First-principles data

* tetragonal ScHf2Al9 [P4/mmm, #123], neutral Al monovacancy (site 4 of 4), 24-atom supercell: HSE06 average DOS within approximately ±0.4 eV of the Fermi level 0.297 states/eV per atom
* triclinic NbWS4 [P1, #1], neutral Nb monovacancy, 36-atom supercell: optB88-vdW average DOS within approximately ±0.4 eV of the Fermi level 0.515 states/eV per atom